Calculated properties

cubic indium disilicate (In$_{2}$Si$_{2}$O$_{7}$) (Fd$\bar{3}$m), substitutional Fe on the In site, 1/8 substitution by DFT-r2SCAN => unit-cell edge length a 9.397 Å, average distance from the impurity site to the 2 nearest atoms 1.913 Å, ΔV/V (per-atom volumes) -1.091 %